Within r2SCAN+rVV10, the reaction O-Sb(OEt)2* + Sb(SiMe3)3 → O-Sb(OEt)(Sb(SiMe3)2)* + SiMe3(OEt) (ligand swap with a co-reactant; following O-H* + Sb(OEt)3 → O-Sb(OEt)2* + EtOH; the grafted Sb is bonded to one O of the surface) on α-cristobalite SiO2(101) with 4.9 single silanols per nm² (1.63 nm² cell) (remark: not checked against measurements; includes a rearrangement after desorption) is found to have a ΔE_des of the gaseous product of -0.15 eV.